Within r2SCAN, a Cd$_{\mathrm{i}}$ center in GaZr$_4$N$_3$ (P6$_3$/mmc) (remark: with one Ga atom pushed out of its site) is found to have a lattice volume expansion due to a single cadmium interstitial of 13.4 Å³.